Simulation summary

underdense amorphous InGaZnO4 of density 4.75 g/cm³, Ga atom (bonded to 4 O; 3.48 Å from the defect) at interstitial H (charge -1; as a hydroxyl; nearest metals Zn at 2.4 Å, In at 2.6 Å, In at 2.6 Å, In at 2.9 Å and Zn at 3.2 Å) | HSE06 on r2SCAN geometries (remark: such values missed their lab check; a learned potential made the glass; it may ionize in a larger cell; metals trap two of the electrons, and in HSE06 such forms are almost never as stable as charge +1) | ⁷¹Ga C_Q: 7.7 MHz